Computed values

With HSE06, we obtain for Mg2RuGa3 (R-3m) (-3% biaxial strain parallel to (0001)) a calculated E_gap of 0.00 eV.